Computed values

* clean (101̄0) surface of AlN, C atom (bonded to 2 F and 2 C; one of 4 alike) of intact adsorbed octafluorocyclobutane, surface concentration Γ = 1.08 nm⁻²: PBEsol ΔSCF on r2SCAN+rVV10 geometries (remark: its lab check passed, but had no case like this; less sure, as electrons probably drifted into a level that the hole pulls down) EB(C 1s) (adsorbate-free surface E_vac = 0, calibrated to one experimental line) 296.17 eV
* BaZrO₃ (perovskite, 8 f.u.) with La-for-Ba substitution (×2) and Ba vacancy (×1), lowest-energy configuration found, zero stress, space group Pm, pseudocubic axes a ≤ b ≤ c, single-domain response at 0 K and constant strain: LDA (remark: the same calculation in r2SCAN+rVV10 missed its lab check; the cell is polar, so this may be a frozen ferroelectric's response) directionally averaged static relative permittivity εr 39.3, εa(0) 50.8, static relative permittivity along the b axis 33.3, zero-frequency relative permittivity for E ∥ c 33.9
* gaseous AlCl3(NMe3), name: trichloro(trimethylamine)aluminium: G0W0@ωB97X-D3(BJ)//ωB97X-D3(BJ) (remark: not checked against measurements) ionisation energy of occupied level 2, counted from the highest, degenerate levels grouped 11.4 eV, ionisation energy of occupied level 3, counted from the highest, degenerate levels grouped 11.6 eV, ionisation energy of occupied level 4, counted from the highest, degenerate levels grouped 11.7 eV, ionisation energy of occupied level 5, counted from the highest, degenerate levels grouped 12.5 eV, ionisation energy of occupied level 6, counted from the highest, degenerate levels grouped 12.9 eV, ionisation energy of occupied level 7, counted from the highest, degenerate levels grouped 14.4 eV
* amorphous SiO₂ slab bearing 4.1 OH per square nanometer of surface, band of the symmetric C-H stretch of CH2 bonded to C and N (one mode per cell) at the reacting site after the step O-H* + (O)2Hf(NEtMe)2* → (O)3Hf(NEtMe)* + HNEtMe (earlier: Hf(NEtMe)4 binds at O-H and loses NEtMe as HNEtMe, then the grafted group loses NEtMe as HNEtMe to another O-H), A_cell = 1.5 nm²: PBEsol (remark: one small patch, and a learned potential made the glass; the product may have lower forms) mean length of the bonds involved in the stretch 1.111 Å